Compound, Symmetry, Case, Theory, Remark, Result
PdAu4In2, Cmmm, -, r2SCAN meta-GGA, -, cell length a 7.739 Å; lattice constant b 8.674 Å; c 4.031 Å
La2PtGa, P21/m, "neutral N interstitial, 32-atom cell", HSE06 hybrid DFT, -, average DOS within approximately ±0.4 eV of the Fermi level 0.696 states/eV per atom
CuAsO4, No. 82, "H_i[0] center, 24-atom cell, from the pure elements", SCAN+rVV10, doubtful: it includes the strain energy of another functional's geometry, E_f -1.81 eV
AuCu, No. 221, "(110)-oriented surface, 10.8 Å film", WC, -, average DOS within approximately ±0.2 eV of the Fermi level 0.343 states/eV per atom